Simulation summary

## Ir2RhAl8 [Immm, no. 71]
PET-OMat-S (machine-learned potential) results
lowest optical phonon at the zone centre (negative if imaginary): 64.36 cm⁻¹

## Co4Zn [I4/m], (110) surface, 11.8 Å film
DFT-r2SCAN results
density of states within about 0.2 eV of the Fermi level: 0.724 states/eV per atom
spin polarisation near the Fermi level: -57.90 %
largest spin moment on one atom: 2.066 μB

## Y3Ni8Ga [Cm, no. 8], point defect V_Y^0 (next to 3 Ga, 12 Ni and 1 Y), 36-atom cell
DFT-r2SCAN results
density of states within about 0.4 eV of the Fermi level: 0.770 states/eV per atom

## TaNb3C2(100) surface [Pmn2_1, no. 31], 7.7 Å film
DFT-HSE06 results
density of states within about 0.2 eV of the Fermi level: 0.431 states/eV per atom

## SiGe(100) surface [C2, no. 5], 12.3 Å film, hydrogen-capped
MS-PBEl results
ionization potential: 4.85 eV

## Sr2HgGe [Fm-3m], (110) surface, 13.6 Å film
AM05 results
remark: doubtful: it includes the strain energy of another functional's geometry
surface energy: 0.76 J/m2

## KCaBr3(0001) surface [R-3, no. 148], 14.3 Å film
DFT-r2SCAN results
electron affinity: 2.77 eV

## Y2C3N6 [C2/m], Sn substituting for Y, 1 in 6
DFT-HSE06 results
theoretical widest gap near the Fermi level: 1.861 eV
theoretical gap between filled and empty levels: 0.000 eV